Calculated properties

When Au8Mo (space group I4/mmm) is calculated with HSE06, the cell volume per atom is 17.7 A^3/atom. When Si2CN4 (space group Aea2) (+0.5% biaxial strain in the (001) plane) is calculated with GFN1-xTB (tight binding), the cell volume per atom is 14.4 A^3/atom. When ordered InP0.8Sb0.2 (space group I-4m2) is calculated with N12, the cell volume per atom is 26.7 A^3/atom. We ran r²SCAN on NiGeO3 (space group R-3) and found that its cell volume per atom is 9.6 A^3/atom. When ZnCaSi (space group P63/mmc) is calculated with optB88-vdW, the cell volume per atom is 21.1 A^3/atom. When ordered Ru2NiAl1.5Ga1.5 (space group I4/mmm) is calculated with PBEsol, the cell volume per atom is 12.8 A^3/atom. When SnHf2Mg (space group P4/mmm) is calculated with WC, the cell volume per atom is 20.8 A^3/atom. We ran r2SCAN+D3(BJ) on Ba3As2Sb (space group P-62m) and found that its cell volume per atom is 38.2 A^3/atom.